decomposition of adsorbed Ru(CH2CHCH2)(CH2CCH2) to adsorbed Ru(CH2CHCH2) and adsorbed CH2CCH2 on the Ru(0001) surface by harmonic transition-state theory on r2SCAN+rVV10//rev-vdW-DF2 (remark: the same calculation in rev-vdW-DF2 missed its lab check on barriers) => 200 °C forward rate constant, log10(k/s⁻¹) 7.0, 300 °C forward rate constant, log10(k/s⁻¹) 8.3, 400 °C forward rate constant, log10(k/s⁻¹) 9.1, log10 of the reverse rate constant in s⁻¹ at 300 °C, per site at unit coverages 9.8